First-principles data

r2SCAN meta-GGA gives tetragonal Ca₂ZnN₂ (#139) a density of 3.61 g/cc, a decomposition energy ΔEd (compound minus competing phases) of -120 meV per atom and a cohesive energy per atom of 3.91 eV atom⁻¹.
r2SCAN meta-GGA predicts that rhombohedral OsTe₁₅O₄₈ (#148) has a bulk modulus K of 112 GPa.
PBE0 gives trigonal CaPbLaOF₅ (#156) a calculated band gap Eg of 6.31 eV.
HSE06 hybrid DFT gives the neutral V(O) defect in monoclinic TiAs₂O₅ (#4) a change in net magnetic moment per vacancy of 0.00 μ_B.
HSE06 hybrid DFT predicts that hexagonal Be₂SiC₂ (#185) has a calculated band gap Eg of 2.92 eV.
r²SCAN+rVV10 predicts that Sc4ZrN5 (I4/m) has a density of 4.96 g/cc, a decomposition energy ΔEd (compound minus competing phases) of -1 meV per atom, a cohesive energy per atom of 6.92 eV atom⁻¹ and a DOS(EF) of 0.14 per eV per atom.
r2SCAN meta-GGA predicts that hexagonal HfZrNi₆ (#187) has a density of 10.20 g/cc, a cohesive energy per atom of 5.46 eV atom⁻¹ and a DOS(EF) of 0.296 per eV per atom.
r2SCAN meta-GGA gives tetragonal RaRhAl₄(0 0 1) surface (#125) a surface energy γ of 0.54 J/m2.
r2SCAN meta-GGA gives monoclinic Nb₁₁WB₁₂O (#6) (spin polarization neglected) a heat of formation of -0.77 eV atom⁻¹.
r2SCAN meta-GGA gives BaPa2O6 (P-31m) (element: O) an O vacancy formation energy E_vac at the surface of 6.09 eV.
r²SCAN+U gives NiTc2O8 (P-3c1) an O vacancy formation energy E_vac at the surface of 3.46 eV.
HSE06 hybrid DFT predicts that monoclinic GeSi₄H₂I (#12) has a calculated band gap Eg of 1.82 eV.
r2SCAN meta-GGA gives Ir (C2/m) a ⟨γ⟩_Wulff of 2.07 J/m2, a surface area fraction of the dominant form on the equilibrium crystal shape of 46 %, an ECS flatness of 1.81 and an equilibrium crystal shape (ECS) elongation of 1.07.
r²SCAN+rVV10 gives tetragonal RhCuGa₂ (#93) a G of 65 GPa and a modulus of elasticity of 172 GPa.
r2SCAN meta-GGA gives rhombohedral Cs₃Pd₂ (#148) a heat of formation of 0.13 eV atom⁻¹.
HSE06 hybrid DFT gives monoclinic Li₃Ga₅N₆ (#8) an average volume per atom of 10.4 Å^3/atom.
r²SCAN+rVV10 predicts that the (10-13) surface of BaW3N6 (P63/mcm) (remark: perhaps lowered by a distortion) has a surface energy γ of 0.67 J/m2.
r²SCAN+rVV10 gives rhombohedral K₆PdAs₂ (#166) a density of 2.89 g/cc, a decomposition energy ΔEd (compound minus competing phases) of 6 meV per atom and a cohesive energy per atom of 2.21 eV atom⁻¹.
r2SCAN meta-GGA gives Mg24HgZn7O32 (P-42m) a magnetic moment per atom of 0.00 μB per atom.
r²SCAN+U+rVV10 predicts that monoclinic Ni₃(HNO₃)₂(NO₃)₆ (#14) (remark: the magnetic order is undecided) has a maximum local magnetic moment of 1.72 μ_B, a μ_0M_s of 0.17 T and an E(lowest non-FM order) − E(FM) of 0.0 meV per magnetic atom.
r2SCAN meta-GGA gives orthorhombic TaNiB₂ (#63) (remark: the magnetic order is undecided) a magnetic moment per atom of 0.00 μB per atom.
r²SCANh predicts that triclinic Bi₂Ti₅Sn₁₇O₄₈ (#1) has a calculated band gap Eg of 2.07 eV.
r2SCAN meta-GGA predicts that tetragonal Ca₉ReO₉ (#123) has an average volume per atom of 13.8 Å^3/atom.
r2SCAN meta-GGA predicts that tetragonal Sr₃Ir₈PbGe₆Si₂(0 0 1) surface (#99) has a surface energy γ of 0.32 J/m2.